A Zn atom (neighbours O at 1.94, 1.97, 2.00, 2.17 and 2.35 Å; nearest metal Zn at 2.89 Å; 2.35 Å from the defect) at interstitial H (charge 0; as unbonded H; nearest metals Zn at 2.3 Å, Ga at 2.5 Å, Zn at 2.7 Å, Ga at 2.7 Å and In at 2.7 Å) in a-InGaZnO (In:Ga:Zn = 1:2:1) was studied in LAK on r2SCAN geometries (remark: a learned potential made the glass; the isotropic part lacks core polarization; this form is never the stable one in HSE06), where its ⁶⁷Zn isotropic hyperfine parameter A_iso equals -18.5 MHz, its ⁶⁷Zn HFC tensor principal value of least magnitude equals -17.8 MHz, its principal ⁶⁷Zn hyperfine coupling constant of intermediate magnitude equals -18.3 MHz and its ⁶⁷Zn hyperfine tensor eigenvalue of greatest magnitude equals -19.3 MHz.
the gas-phase dissociation MoCp2F2⁺ → MoCpF2⁺ + Cp was studied in ωB97M-V//ωB97X-D3(BJ) (remark: not checked against measurements; a ground state's spin is unsure), where its E_diss at 0 K equals 3.20 eV.
Sn-doped polar orthorhombic (Pca2_1) HfO2 with Sn on 6.25% of the cation sites and uncompensated vacancies on 3.12% of the O sites (mechanically free, single Hf30Sn2O62 SQS, monodomain, long axis as 1, polarization as 3, sign of P taken from the fluorite reference) was studied in r2SCAN+rVV10 (remark: not checked against measurements), where its piezoelectric stress coefficient e33 equals -1.28 C m⁻², its piezoelectric stress coefficient e31 equals -1.76 C m⁻², its piezoelectric stress coefficient e32 equals -1.66 C m⁻², its piezoelectric stress coefficient e15 equals -0.32 C m⁻² and its piezoelectric stress coefficient e24 equals 0.54 C m⁻².
Tetrakis(dimethylamido)hafnium adsorbed on a full inhibitor layer of benzenethiol (bound by PhSH + OH* → C6H5S* + H2O; 4.2 per nm²) on amorphous HfO2 surface with an OH density of 6.7 nm⁻² (1.19 nm² slab cell, gas phase at 10 Pa) was studied in transition-state theory on ωB97M-V//r2SCAN+rVV10 (remark: not checked against measurements; one patch of a glass that a learned potential made; with estimated vibrations), where its log10 of the fractional coverage of physisorbed or chemisorbed intact molecules in equilibrium with the gas at 250 °C, not counting reactions equals -8.1.
SiCl2OC(CH3)(CHC(CH3)(O)) on the Si-terminated NiSi2(111) surface was studied in rev-vdW-DF2, where its maximum Si-Cl bond length within the adsorbate equals 2.09 angstrom.
An O atom (bonded to 3 In and 1 Zn at 1.89 to 2.21 Å) in a-InGaZnO (In:Ga:Zn = 4:1:1) (defect-free, melt-quenched sample 3) was studied in LAK on r2SCAN geometries (remark: such values missed their lab check; a learned potential made the glass; the sign means little, as η is near 1), where its C_Q (e²qQ/h) of ¹⁷O equals -2.28 MHz.
An In atom (bonded to 5 O; 3.78 Å from the defect) at an O vacancy (charge 0; the missing O was bonded to 2 Ga and 1 Zn; nearest metals Ga at 1.4 Å, Zn at 1.4 Å, Ga at 2.1 Å, Zn at 3.5 Å and Zn at 3.6 Å) in melt-quenched amorphous InGaZnO4 (quench rate 3 K/ps) was studied in DFT (r2SCAN) (remark: not checked against measurements; a learned potential made the glass; with the core hole its sign may differ), where its ΔE_B(In 1s, initial state) with respect to the pristine-film In average equals -0.14 eV and its initial-state ΔBE(In 1s) vs. the same atom without the defect equals -0.02 eV.
Within optB88-vdW//r2SCAN+rVV10, the reaction Ru(tmm)(CO)3 → Ru(tmm)(CO)2* + CO* (Ru(tmm)(CO)3 = tricarbonyl(trimethylenemethane)ruthenium) at a full inhibitor layer of 1-hexyne (bound by BuCCH → C6H9* + ½ H2; 5.6 per nm²), less one molecule per cell, on bare TiN(100) (1.78 nm² cell) (remark: not checked against measurements) is found to have an energy of the adsorbed products relative to the separated reactants of -0.18 eV.
an isolated neutral Be–Nb atom pair (lowest-energy state found, with respect to the isolated atoms) was studied in scalar-relativistic LDA (remark: not checked against measurements), where its interaction energy at a separation of 0.1 Å equals 11185.4 eV, its interaction energy at a separation of 0.125 Å equals 7709.1 eV, its interaction energy at a separation of 0.15 Å equals 5569.1 eV, its interaction energy at a separation of 0.2 Å equals 3241.4 eV, its interaction energy at a separation of 0.25 Å equals 2101.6 eV and its interaction energy at a separation of 0.3 Å equals 1439.9 eV.
Cl on N's site in h-BN (space group P63/mmc) was studied in hybrid DFT (HSE06) (remark: a further charge may be stable), where its most positive stable charge equals 2 e and its minimum stable charge q_min equals -2 e.
gaseous SiF3(OEt)⁺ (doublet, cation of: ethoxytrifluorosilane) was studied in ωB97X-D3(BJ), where its central atom–ligand distance d(Si–F) equals 1.554 angstrom, its r(Si-O) equals 1.729 angstrom, its θ_min(F–Si–F) equals 113 deg, its largest angle subtended at Si by two F atoms equals 114 deg, its F-Si-O bond angle (min.) equals 104 deg and its maximum F–Si–O valence angle equals 105 deg.
The etch reaction 1/2 In2O3(s) + 3 HCl(g) + CH3CN(g) → InCl3(CH3CN)(g) + 1.5 H2O(g) of crystalline In2O3 (space group Ia-3) was studied in HSE06-D3(BJ)//r2SCAN+rVV10 (remark: only r2SCAN+rVV10 has a lab check's verdict; the last uptake includes an O atom's return to its site), where its overall reaction energy, normalized per atom removed equals -1.23 eV.
Within r2SCAN-D4//ωB97X-D3(BJ), the gas-phase ion-pair formation e⁻ + SiH2(NMe2)2 → SiH2(NMe2)⁺ + NMe2⁻ + e⁻ (remark: not checked against measurements) is found to have a thermochemical threshold E_th(0 K) of 9.60 eV.
Within PBEsol ΔSCF on r2SCAN+rVV10 geometries, a Cl atom (bonded to Zr, and to Al of the surface) of intact adsorbed ZrCl4 on OH-terminated amorphous Al2O3 (7.2 OH nm⁻²) (0.90 nm⁻² coverage) (remark: not checked against measurements; one small patch, and a learned potential made the glass; the surface is metastable, as it has a lower form; a bond of the surface opens) is found to have a Cl 2p3/2 binding energy minus that of Cl bonded to Zr in gaseous ZrCl4 of -2.36 eV.
the gas-phase conversion of SiF4 to SiF3OCHO via protonolysis by HCOOH with release of HF was studied in transition-state theory with Eckart tunneling on PBE0-D3(BJ)//ωB97X-D3(BJ) (remark: the same calculation in ωB97M-V missed its lab check on rates), where its log10(k_∞/cm³ molecule⁻¹ s⁻¹) at 100 °C equals -20.7, its log10(k_∞/cm³ molecule⁻¹ s⁻¹) at 200 °C equals -19.3, its log10(k_∞/cm³ molecule⁻¹ s⁻¹) at 300 °C equals -18.4 and its log10(k_∞/cm³ molecule⁻¹ s⁻¹) at 400 °C equals -17.8.
An H atom (neighbours Zn at 1.69 Å (which has 3 O), Zn at 1.74 Å (4 O), In at 2.42 Å (4 O); nearest O at 2.71 and 2.74 Å) at an O vacancy holding one H (charge 0; as H on metal; the missing O was bonded to 1 In and 3 Zn; nearest metals Zn at 1.7 Å, In at 1.9 Å, Zn at 2.1 Å, Zn at 2.6 Å and Zn at 3.5 Å) in amorphous In-Ga-Zn oxide (In:Ga:Zn = 1:1:2) was studied in DFT (r2SCAN) (remark: a learned potential made the glass; it may ionize in a larger cell; this form is never the stable one in HSE06), where its N_s↑ − N_s↓ in the atom's PAW sphere equals 0.029 electrons.
the reaction Ir(MeCp)(cod)* + O* → Ir(cod)* + cyclo[C(CH3)(O)CHCHCHCH]* on Ir(211) precovered with 7.7 O per nm² (1.82 nm² cell, cod: 1,5-cyclooctadiene) was studied in optB88-vdW//rev-vdW-DF2 (remark: the same calculation in rev-vdW-DF2 missed its lab check on clean surfaces' barriers; an adsorbed state may be short-lived; the path may rise further; the barrier may be too low, as DFT didn't follow the whole path; only an estimate, as no saddle converged), where its reaction barrier referenced to the separately adsorbed reactants equals 2.36 eV.
Within r2SCAN on r2SCAN+rVV10 geometries, reacted Si(nPr)Cl3 (split into C3H7ClSi (on Co) and 2 × Cl (on Co)) on bare Co(0001) (coverage 1.19 per nm²) (remark: other products may be lower) is found to have a work function after adsorption of 4.46 eV.
The Zn_i defect in zinc blende boron phosphide (chemical potentials referenced to the elemental phases) was studied in r2SCAN with HSE06 band edges (remark: a lower state may be missing; not checked against measurements), where its formation energy with the Fermi level at midgap equals 6.17 eV and its stable charge state q at midgap E_F equals 2 e.
Ti-doped polar orthorhombic HfO2 (Pca2₁) with Ti on 6.25% of cation sites (in-plane lattice fixed to the polar phase's (111) plane at +3% biaxial strain, most stable orientation of this phase, one Hf30Ti2O64 special quasirandom structure) was studied in HSE06 on r2SCAN+rVV10 geometries (remark: not checked against measurements), where its HOMO offset relative to the polar Pca2_1 film, with levels aligned at the anions equals 0.00 eV and its lowest unoccupied level relative to that of the polar Pca21 film, aligned at the anions equals 0.00 eV.
SiI* dissociation to I* and Si* on δ-Ni2Si(100) with Ni termination (indexed with b < a < c) was studied in r2SCAN+rVV10//rev-vdW-DF2 (remark: not checked against measurements; a bond is so stretched that an adsorbate may be little more than its pieces; the surface itself rearranges), where its reaction energy for separately adsorbed reactants and products equals -0.48 eV.
an isolated neutral H–Mo atom pair (lowest-energy state found, with respect to the isolated atoms) was studied in scalar-relativistic CCSD(T) (remark: not checked against measurements), where its interaction energy at a separation of 0.3 Å equals 386.5 eV, its interaction energy at a separation of 0.35 Å equals 278.2 eV, its interaction energy at a separation of 0.4 Å equals 203.6 eV, its interaction energy at a separation of 0.45 Å equals 150.3 eV, its interaction energy at a separation of 0.5 Å equals 111.8 eV and its interaction energy at a separation of 0.6 Å equals 63.25 eV.
Ta on Si's site in beta-Si3N4 (space group P63/m) (charge 0, spin 1/2, about Cs symmetry, nucleus: Si with 4 N at 1.73 to 1.74 Å, 4.59 Å from the atom with the most spin) was studied in DD-PBE0 on HSE06 geometries, where its net spin within the atom's Voronoi cell equals 0.006 electrons.
Within optB86b-vdW on r2SCAN geometries, dissolved Mo in NbC (space group Fm-3m) (rich limits set by the pure elements or spontaneous vacancies, ignoring other compounds) (remark: the same calculation in r2SCAN missed its lab check; this route is in doubt) is found to have a Q (V_Nb mechanism, equilibrium, Nb-rich, from the most stable site) of 8.11 eV and an activation energy for Nb-vacancy-mediated diffusion at equilibrium under C-rich conditions, referenced to the most stable site of 7.98 eV.